Calculated properties

reaction Pt(CH3)2(cod)(g) + 6 H2(g) → Pt(s) + 5/2 C2H4(g) + 5 CH4(g), cod: 1,5-cyclooctadiene
functional: CCSD(T) with measured sublimation enthalpies
ΔH_rxn(298 K): -3.93 eV

TaN (P-62m), ε-phase structure, in tension along [2-1-10], other stresses relaxed
functional: r2SCAN meta-GGA
deformation energy ΔE at 15% strain in tension: 299.4 meV atom⁻¹
deformation energy ΔE at 17.5% strain in tension: 390.3 meV atom⁻¹
deformation energy ΔE at 19% strain in tension: 447.2 meV atom⁻¹
deformation energy ΔE at 19.6% strain in tension: 469.5 meV atom⁻¹
deformation energy ΔE at 20% strain in tension: 485.6 meV atom⁻¹
deformation energy ΔE at 20.6% strain in tension: 509.0 meV atom⁻¹

monoclinic HfO2(010) with molybdenum(110) top and bottom electrodes, O atom (bonded to 4 Hf at 2.10 to 2.33 Å; 2.4 Å from the defect's centre; 4.1 Å into the monoclinic HfO2(010) from the electrode's outer plane) at H on O's site (1.8 Å into the monoclinic HfO2(010) from the electrode's outer plane) in a stack
functional: r2SCAN ΔSCF
remark: atoms' shifts narrowly missed their lab check; one small model of the interface; atoms move off their sites; the oxide's binding energies are probably too high
O 1s XPS peak position in binding energy (E_F = 0, calibrated to one measured peak): 531.18 eV

TiSi2 (Cmcm), P trapped at a vacancy of Si, the lowest of the inequivalent Si sites, P next to 2 Si and 6 Ti, including the vacancy's formation, P taken from PH3 with release of H2, removed Si referred to the pure element
functional: PBEsol on rescaled r2SCAN geometries
remark: not checked against measurements
energy of solution ΔE_sol (ZPE not included): -0.14 eV
solution energy including r2SCAN zero-point energy: -0.32 eV

amorphous HfO2 with 6.7 OH per nm², N atom (in C12H29N3Ta; bonded to C and Ta) of the adsorbed product of the step O-H* + Ta(NtBu)(NEt2)3 → O-Ta(NtBu)(NEt2)2* + HNEt2, coverage 0.84 per nm²
functional: r2SCAN+rVV10
remark: one small patch, and a learned potential made the glass; the product may have lower forms
r(N-C): 1.44 Å
r(N-Ta): 1.77 Å
vertical position with respect to the top non-H surface atom prior to adsorption: 0.8 Å

wurtzite AlN (P63mc), Pd on Al's site, charge +1, spin 1, about C3v symmetry, nucleus: Al with 4 N at 1.88 to 1.98 Å, 4.82 Å from the atom with the most spin
functional: HSE06 hybrid DFT
remark: the isotropic part lacks core polarization
isotropic component of the aluminum-27 hyperfine interaction: 0.15 MHz
axial part b of the aluminum-27 hyperfine interaction (A∥ = A_iso + 2b): 0.21 MHz

hydroxylated monoclinic ZrO2(-111) with 4.5 bridging OH/nm², reaction O-Zr(C5H5)(NMe2)2* + O3 → O-Zr(C5H5)(NMe2)(NMeCH2-OOOH)* (oxidant's insertion; following O-H* + ZrCp(NMe2)3 → O-Zr(C5H5)(NMe2)2* + HNMe2; the grafted Zr is bonded to two O of the surface), 1.33 nm² cell
functional: transition-state theory on rev-vdW-DF2//r2SCAN+rVV10
remark: not checked against measurements; a barrierless path may exist; a lower path may exist; a spin crossing wasn't calculated; an electron probably moves on adsorption; one determinant describes ozone poorly; other bonds change too; the surface has already gained unpaired spins
log10 of the surface reaction rate constant in s⁻¹, starting from the adsorbed state, at 100 °C: 3.5
log10 of the surface reaction rate constant in s⁻¹, starting from the adsorbed state, at 200 °C: 5.5
log10 of the surface reaction rate constant in s⁻¹, starting from the adsorbed state, at 300 °C: 6.8
log10 of the surface reaction rate constant in s⁻¹, starting from the adsorbed state, at 400 °C: 7.7

oxygen interstitial (O_i) in amorphous Ga-Zn oxide with Ga:Zn = 1:5, at a site where it rests at charge 0 as a peroxide ion, with O bonded to Zn at 2.02 Å, Zn at 2.03 Å, Zn at 2.10 Å, and O bonded to Zn at 1.96 Å, Zn at 2.16 Å, Fermi level at the conduction band minimum, against ½O2
functional: DD-PBE0
remark: a learned potential made the glass; not checked against measurements, and a related check on crystals missed; one site in one model; a lower form exists; includes a lasting rearrangement of the glass
defect formation energy, q = -2: -2.16 eV

amorphous In-Ga mixed oxide with a molar In-to-Ga ratio of 1:2, O atom (bonded to 1 In and 2 Ga; 3.74 Å from the defect) at interstitial H (charge -1; as H on metal; nearest metals Ga at 1.7 Å, In at 1.9 Å, In at 2.4 Å, Ga at 2.9 Å and Ga at 3.4 Å)
functional: HSE06 on r2SCAN geometries
remark: such values missed their lab check; a learned potential made the glass; usually not the lowest form at this charge
C_Q (e²qQ/h) of ¹⁷O: -4.95 MHz

Ni3Si (Pm-3m), neutral Ni vacancy
functional: RPBE on r2SCAN geometries
remark: not checked against measurements
formation energy relative to bulk Ni: 1.43 eV

TiAlN2 (I41/amd), P in an interstitial position, P takes a site of N and pushes that atom out, under 1 bar each of PH3 and H2, if no compound forms
functional: PBEsol on rescaled r2SCAN geometries
remark: not checked against measurements; the small cell strains the interstitial, raising its energy
log10 of the equilibrium concentration of dissolved P in atoms per host atom at 100 °C: -98.2
log10 of the equilibrium concentration of dissolved P in atoms per host atom at 400 °C: -54.3
log10 of the equilibrium concentration of dissolved P in atoms per host atom at 800 °C: -33.7

amorphous In-Ga mixed oxide with a molar In-to-Ga ratio of 3:1, O atom (bonded to 3 In and 1 Ga; 2.45 Å from the defect) at an O vacancy (charge +2; the missing O was bonded to 2 In and 2 Ga; nearest metals Ga at 2.0 Å, Ga at 2.1 Å, In at 2.6 Å, In at 2.7 Å and In at 3.6 Å)
functional: r2SCAN meta-GGA
remark: such values missed their lab check; a learned potential made the glass
C_Q (e²qQ/h) of ¹⁷O: 2.89 MHz
asymmetry parameter η of the electric field gradient tensor: 0.73

SiO2 on Si3N4, N atom (bonded to 2 Si at 1.73 to 1.79 Å and 1 Sb at 2.07 Å; bonded to the added Sb; 5.0 Å into the amorphous Si3N4 from the other interface) at a Si dangling bond (backed by three N) with Sb in place of the Si (charge +1; spin moment 1 μB; 6.7 Å into the amorphous Si3N4 from the interface) in a stack
functional: r2SCAN ΔSCF on HSE06 geometries
remark: atoms' shifts narrowly missed their lab check; one small model of the interface; the mean of any spin-split line
N 1s core-level shift relative to the same atom in the defect-free structure: 0.09 eV

WC (P-6m2), WC-type structure, in compression along [2-1-10], other stresses relaxed
functional: r2SCAN meta-GGA
remark: not checked against measurements; approximate; only a few wavevectors were tested
Cauchy stress at the first lattice instability (soft-phonon type): 218.6 GPa
engineering compression strain at which the crystal first becomes unstable: 20.9 %

vacancy-compensated Lu-doped HfO2 (monoclinic, P21/c) with 6.25% Lu on cation sites and 1.56% vacancies on O sites, clamped to the polar phase's (001) plane at -2% biaxial strain, in its own lowest orientation, one quasi-random Hf30Lu2O63 cell
functional: r2SCAN+rVV10
Born effective charge Z* of Lu (average): 3.81 e
Born effective charge Z* of Hf (average): 5.12 e
Born effective charge Z* of O (average): -2.56 e

substitutional W on one Al site 5.7 Å below the Al-terminated NiAl(100) surface
functional: RPBE on rescaled rev-vdW-DF2 geometries
remark: the same calculation in rev-vdW-DF2 missed its lab check on pure metals; the clean slab may be magnetic
E_f(W_Al) with respect to solid W and Al: 2.41 eV

the reaction cyclo[CH(Si)CHCHCHCH]* → (Cp)* + Si* on Mo/Si-terminated tetragonal MoSi2(110)
functional: rev-vdW-DF2
Si-C bond length in the transition state (breaking bond): 2.51 Å
transition-state imaginary-mode wavenumber with immobile slab atoms, sign dropped: 90 cm-1
transition-state net Bader charge of the adsorbate: -0.23 e
ZPE difference between transition state and initial state: -0.04 eV

amorphous multicomponent oxide with In, Ga and Zn cations in a mole ratio of 2:3:1, Zn atom (with a share of the trapped electrons; neighbours O at 1.89, 1.95 and 2.11 Å; nearest metal Ga at 2.45 Å; 1.95 Å from the defect) at an O vacancy (charge 0; the missing O was bonded to 1 In, 1 Ga and 2 Zn; nearest metals Ga at 1.3 Å, Zn at 1.8 Å, Zn at 1.9 Å, In at 2.4 Å and In at 3.3 Å)
functional: LAK on r2SCAN geometries
remark: such values missed their lab check; a learned potential made the glass
QCC C_Q for Zn-67: 26.0 MHz
asymmetry parameter η of the electric field gradient tensor: 0.49

gaseous CH2FCF2, name: 1,1,2-trifluoroethyl radical
functional: G0W0@ωB97X-D3(BJ)//ωB97X-D3(BJ)
remark: not checked against measurements
electron binding energy of occupied level 13, numbered downward from the highest with degenerate levels taken together: 20.1 eV
electron binding energy of occupied level 14, numbered downward from the highest with degenerate levels taken together: 22.3 eV
electron binding energy of occupied level 15, numbered downward from the highest with degenerate levels taken together: 25.6 eV
electron binding energy of occupied level 16, numbered downward from the highest with degenerate levels taken together: 38.0 eV
electron binding energy of occupied level 17, numbered downward from the highest with degenerate levels taken together: 38.7 eV
electron binding energy of occupied level 18, numbered downward from the highest with degenerate levels taken together: 40.1 eV

Ni2Al3 (P-3m1), free-standing 0.42 nm thick (10-10) film, 4 atomic layers, both faces Al-terminated
functional: r2SCAN meta-GGA
remark: this method missed its lab check on elements' work functions
Φ: 4.16 eV

elementary step Al(C2H5)2Cl* → Al(C2H5)2* + Cl* at the Al/Ru-terminated (110) surface of RuAl
functional: harmonic transition-state theory on optB88-vdW//rev-vdW-DF2
remark: the same calculation in rev-vdW-DF2 missed its lab check on barriers
log10 of the rate constant of the forward reaction in s⁻¹ at 200 °C: 10.4
log10 of the rate constant of the forward reaction in s⁻¹ at 300 °C: 10.9
log10 of the rate constant of the forward reaction in s⁻¹ at 400 °C: 11.2
log₁₀(k_−1/s⁻¹), reverse step, per site with θ = 1 for each reacting adsorbate, T = 300 °C: 11.6
common logarithm of the reaction probability per molecule striking the surface from the gas at 300 °C: 0.0

iridium(111) carrying a quarter monolayer of oxygen in fcc hollows, (2×2), band of the scissor of CH2 bonded to two C (the lower in wavenumber of 2 such; one mode per cell) at the reacting site after the step Ru(EtCp)2 → C14H17Ru* + H* (Ru(EtCp)2 dissociates at a C-H bond of an ethyl's CH3), 1.0 nm² cell
functional: r2SCAN+rVV10
remark: such values missed their lab check in r2SCAN+rVV10; the product may have lower forms
harmonic vibrational wavenumber ν̃: 1388 cm-1
harmonic wavenumber ν̃ of the deuterated analogue (D instead of H): 1039 cm-1

GaN (P63mc) with Mn on 2.78% of the Ga sites (1.2×10²¹ cm⁻³), periodic array of neutral dopants, at the undoped r2SCAN lattice, site symmetry 3m, no spin-orbit coupling
functional: TASK on r2SCAN geometries
remark: not checked against measurements
cell volume times rms matrix element of the dopant potential between conduction states separated by 0.61 Å⁻¹ and lying 1.21 eV from the band edge: 33 eV Å³

molecular O2 at an interstitial site in a-In2O3, mean over sites beside voids
functional: DD-PBE0
remark: a learned potential made the glass; not checked against measurements; it may sooner change its charge at most sites; a lower hop is often missed; one hop doesn't show how mobile it is; the sites that gave a value needn't be typical
smallest site-to-site hopping barrier of O2 (one hop, charge 0): 1.45 eV